With DFT (PBEsol), we obtain for Hf4N5Nb (I4/mmm, #139) (+1.5% biaxial strain parallel to (001)) a strain normal to the (001) plane of -0.580 %.

Calculations on As2CrKO7 (C2, #5) (-3% biaxial strain parallel to (001)) with DFT (PBEsol) (remark: doubtful: the cells may differ in a second way, such as a distortion that only some of them made, so their differences needn't come from the stated change) yield a strain normal to the (001) plane of 9.309 %.

With DFT (PBEsol), we obtain for CdKSb (P4/nmm, #129) (-3% biaxial strain parallel to (001)) a strain normal to the (001) plane of 2.550 %.

Calculations on CuGaSi (P4/nmm, #129) (-3% biaxial strain parallel to (001)) with DFT (PBE) yield a strain normal to the (001) plane of 4.728 %.

Calculations on α-cristobalite GeO2 (P41212) (+1% biaxial strain in the (001) plane) with DFT (PBE) yield a strain normal to the (001) plane of -0.522 %.

Calculations on MnTe2Zn (P-4m2, #115) (+0.75% biaxial strain parallel to (001)) with DFT (PBEsol) yield a strain normal to the (001) plane of -0.944 %.

Calculations on CHf2N2Zr (I4/mmm, #139) (-2.4% biaxial strain parallel to (001)) with DFT (PBE) yield a strain normal to the (001) plane of 1.066 %.

Calculations on C2Co3Mg2Ni3 (P-4m2, #115) (-3% biaxial strain parallel to (001)) with DFT-LDA yield a strain normal to the (001) plane of 1.870 %.

With DFT (PBEsol), we obtain for Mn6InGaN2 (P4/mmm) (-1.5% biaxial strain in the (001) plane) a strain normal to the (001) plane of 1.298 %.

With DFT (PBE), we obtain for C5Hf4Zr (I4/mmm, #139) (-1.5% biaxial strain parallel to (001)) a strain normal to the (001) plane of 0.634 %.

With DFT (PBEsol), we obtain for Fe2MnNi9 (P4/mmm, #123) (+1% biaxial strain parallel to (001)) a strain normal to the (001) plane of -1.151 %.

Calculations on Mn3NNi (P-4m2, #115) (-1.2% biaxial strain parallel to (001)) with DFT (PBEsol) yield a strain normal to the (001) plane of 0.657 %.

Calculations on O4TaTi (P-421m, #113) (-0.75% biaxial strain parallel to (001)) with r2SCAN meta-GGA yield a strain normal to the (001) plane of 0.721 %.

With r2SCAN meta-GGA, we obtain for tetragonal Mo2B (I4/mcm) (-1% biaxial strain in the (001) plane) a strain normal to the (001) plane of 0.907 %.

With r2SCAN meta-GGA, we obtain for AgLa2Sb4Zn (P-4m2, #115) (-1% biaxial strain parallel to (001)) a strain normal to the (001) plane of 1.060 %.

With DFT (PBEsol), we obtain for F4MnRb2 (I4/mmm, #139) (-0.75% biaxial strain parallel to (001)) a strain normal to the (001) plane of 0.568 %.

With DFT-LDA, we obtain for Nb2W2Mo (I4/mmm) (+1.5% biaxial strain in the (001) plane) a strain normal to the (001) plane of -1.065 %.

With DFT (PBEsol), we obtain for tetragonal O3PbTi (P4mm, #99) (+0.8% biaxial strain parallel to (001)) a strain normal to the (001) plane of -1.980 %.

Calculations on Ga6InAlN8 (P-42m) (-0.5% biaxial strain in the (001) plane) with DFT (PBEsol) yield a strain normal to the (001) plane of 0.567 %.

With DFT (PBEsol), we obtain for Sr2MnS4 (I4/mmm) (+3.6% biaxial strain in the (001) plane) a strain normal to the (001) plane of -2.429 %.

With DFT-LDA, we obtain for Ag6InSn (P4/mmm) (+2% biaxial strain in the (001) plane) a strain normal to the (001) plane of -3.259 %.

With r2SCAN meta-GGA, we obtain for Li2NbSe2 (P-4m2, #115) (+1.6% biaxial strain parallel to (001)) a strain normal to the (001) plane of -1.370 %.

With DFT (PBEsol), we obtain for NaSb (P4/mmm, #123) (+1% biaxial strain parallel to (001)) a strain normal to the (001) plane of -0.374 %.

Calculations on MoTa3 (P4/mmm, #123) (-2.25% biaxial strain parallel to (001)) with DFT-LDA yield a strain normal to the (001) plane of 2.395 %.

With DFT (PBE), we obtain for InGa2Al5N8 (P-42m) (-1.5% biaxial strain in the (001) plane) a strain normal to the (001) plane of 1.613 %.

With DFT (PBE), we obtain for AsMgNa (P4/nmm, #129) (-2.4% biaxial strain parallel to (001)) a strain normal to the (001) plane of 1.404 %.

Calculations on CuAgAl2Se4 (I-4) (-1% biaxial strain in the (001) plane) with DFT (PBEsol) yield a strain normal to the (001) plane of 1.337 %.

With DFT (PBEsol), we obtain for O6Pb2TiZr (I4mm, #107) (-2% biaxial strain parallel to (001)) a strain normal to the (001) plane of 4.156 %.

With DFT (PBEsol), we obtain for Ti2NbVO8 (Cm) (+2% biaxial strain in the (001) plane) a strain normal to the (001) plane of -1.390 %.

Calculations on alpha-LiFeO2-type InLiO2 (+1.2% biaxial strain parallel to (001)) with DFT (PBE) yield a strain normal to the (001) plane of -2.003 %.

With DFT (PBEsol), we obtain for Cd4HgTe5 (I-4, #82) (-1% biaxial strain parallel to (001)) a strain normal to the (001) plane of 1.345 %.

Calculations on Fe13Mn3 (P4/mmm, #123) (-1.5% biaxial strain parallel to (001)) with DFT (PBEsol) yield a strain normal to the (001) plane of 1.876 %.